Computed values

When Pt3Au2Ga2 in R-3m is calculated with PBEsol, the lowest optical-branch frequency at the BZ center (negative for an imaginary mode) is 60.97 cm⁻¹.